Simulation summary

compound	system	theory	remark	vertical level above valence band of 4H-SiC (charge -2 to -1) [eV]	relaxation energy after the vertical transition (charge -2 to -1) [eV]	mass-weighted displacement ΔQ between the charge states (-1/-2) [amu^½ Å]
a Si vacancy near the interface of SiO2 on 4H-SiC(1-100)	1.0 Å into the 4H-SiC from interface 1, at a site bonded to 3 C + 1 O	DFT-HSE06	one site in one model; one charge is only metastable; the defect moves or rebonds away from this site; includes a wider rearrangement of the stack; its rebonding leaves an atom further out short of a bond; not converged with the cell's size; this method missed its lab check; includes rebonding	2.83	0.91	8.4